First-principles data

LaYAl2O6 (I-42m); MACE-MPA-0 (machine-learned potential); ΔH_f -3.44 eV/atom
ordered In0.5Sc0.5N (Pna21); PET-OMAD-S (machine-learned potential); ΔH_f -0.89 eV/atom
VTiGe2 (Immm); revPBE (remark: doubtful: it includes the strain energy of another functional's geometry); ΔH_f -0.27 eV/atom
PtNi3Cu2Al4 (P3m1); SCAN (remark: doubtful: it includes the strain energy of another functional's geometry); ΔH_f -0.55 eV/atom
SnGe2SeTe2 (P3m1); PET-OMat-S (machine-learned potential) (remark: doubtful: it includes the strain energy of another functional's geometry); ΔH_f -0.20 eV/atom
TlNaCl2 (R-3m); GGA-PBE; ΔH_f -1.43 eV/atom
ordered W0.25Mo0.75S2 (Pmm2); r2SCAN+rVV10; ΔH_f -1.04 eV/atom
LiIn (Fd-3m); GGA-PBEsol; ΔH_f -0.30 eV/atom
Ni4SiV3 (Pm); PET-OMat-S (machine-learned potential); ΔH_f -0.23 eV/atom
TiVO3 (R3c); GGA-PBE; ΔH_f -2.63 eV/atom
La2PdCoSi4 (Amm2); GGA-PBEsol; ΔH_f -0.77 eV/atom
BaCa2MnAs3 (Pnma); GGA-PBE; ΔH_f -0.89 eV/atom
B2 NiZn; GGA-PBE; ΔH_f -0.24 eV/atom
Ti2NbRu3 (P4/mmm); PET-OMAD-S (machine-learned potential); ΔH_f -0.56 eV/atom
In4TeSeS2 (Fmm2); GGA-PBE (remark: doubtful: it includes the strain energy of another functional's geometry); ΔH_f -0.45 eV/atom
normal spinel Mg2TiO4 (Fd-3m); r²SCAN (remark: doubtful: it includes the strain energy of another functional's geometry); ΔH_f -3.22 eV/atom [expt.: formation enthalpy = -2163.3 kJ/mol (298 K)]
WTiSi4 (C2/m); LDA; ΔH_f -0.48 eV/atom
K2TaNbO6 (P4/mmm); RPBE; ΔH_f -2.59 eV/atom
NiMo2 (Fm-3m); GGA-PBEsol; ΔH_f 0.72 eV/atom
MgCoGaO4 (Imma); PBE+U; ΔH_f -2.19 eV/atom
CrTaS4 (P-6m2); LDA (remark: doubtful: it includes the strain energy of another functional's geometry); ΔH_f -0.99 eV/atom
bismuth niobate (P-4m2); MACE-MPA-0 (machine-learned potential); ΔH_f -2.01 eV/atom
Ti3Co2Ni2Si5 (Pmm2); GGA-PBEsol (remark: doubtful: it includes the strain energy of another functional's geometry); ΔH_f -0.62 eV/atom
TaSnW2S8 (Pmm2); r²SCAN (remark: doubtful: it includes the strain energy of another functional's geometry); ΔH_f -0.66 eV/atom
aluminum tantalate (I41md); r²SCAN; ΔH_f -3.21 eV/atom
BaHfSn2O7 (Imma); GGA-PBEsol; ΔH_f -2.36 eV/atom
CaCo2Si2O8 (P1); PBE+U; ΔH_f -2.50 eV/atom
Mo4GaS8 (F-43m); rev-vdW-DF2 (remark: doubtful: it includes the strain energy of another functional's geometry); ΔH_f -0.93 eV/atom
VB2 (P63/mmc); MACE-MPA-0 (machine-learned potential); ΔH_f -0.60 eV/atom [expt.: VB2 (P6/mmm): formation enthalpy = -48.7 kcal/mol, or -0.704 eV/atom (298 K)]
SrH2GeO4 (I-42d); r²SCAN; ΔH_f -2.00 eV/atom
FeBC (P63mc); optB86b-vdW (remark: doubtful: it includes the strain energy of another functional's geometry); ΔH_f 0.04 eV/atom
Hf5Nb3C8 (P4mm); r²SCAN (remark: doubtful: it includes the strain energy of another functional's geometry); ΔH_f -0.97 eV/atom